Simulation summary

r²SCAN+U gives Pr2NiZrO6 [P21/c, No. 14] (remark: 4f levels left out) an energy above the hull (EAH) of 8 meV atom⁻¹, a mass per unit volume of 6.74 g/cm3 and a total mag. moment w/o 4f contribution of 0.00 μB per formula unit. r²SCAN+U predicts that GdCrIrO6 [P-31c, No. 163] has an effective mass of electrons of 1.10 mₑ. r²SCAN predicts that NiPt6Zn5 [Immm] has a magnetic moment per atom of 0.00 μ_B/atom. r²SCAN+rVV10 gives K3MgIn3Br8 [R-3m, No. 166] a computed smallest valence-to-conduction band separation at the same k-point of 3.15 eV. r²SCAN+U gives LiNiAlF6 [P42nm] a ⟨V_Bader⟩(Li) of 2.9 Å³, a ⟨V_Bader⟩(Ni) of 8.7 Å³, a ⟨V_Bader⟩(Al) of 3.0 Å³ and a ⟨V_Bader⟩(F) of 12.7 Å³. r²SCAN gives La2Pd4CuSb3 [P-4m2, No. 115] a ⟨V_Bader⟩(La) of 22.9 Å³, a ⟨V_Bader⟩(Pd) of 20.9 Å³, a ⟨V_Bader⟩(Cu) of 15.6 Å³ and a ⟨V_Bader⟩(Sb) of 23.9 Å³. r²SCAN predicts that TiTa5 [P21/m, No. 11] has a λ_dip (reflectance) of 540 nm and a reflectance at the dip of 36 %. r²SCAN predicts that ordered Ba1.5Sr0.5Mg [P4mm, No. 99] has a modulus of rigidity of 9.8 GPa, an elastic modulus (E) of 23.5 GPa, a Poisson's ratio (μ) of 0.20, a mass per unit volume of 3.10 g/cm3, a bulk modulus of 13.2 GPa and an AU of 0.28.